Simulation summary

Formula & Symmetry & Case & Functional & Remark & Defect formation enthalpy ΔH_f [eV] \\
\hline
In₂AlAs₃ & P6₃mc, hexagonal & point defect As_{In}× (site 2 of 2), 36 atoms per supercell, pure elements as reference & rev-vdW-DF2 & doubtful: it includes the strain energy of another functional's geometry & 1.33 \\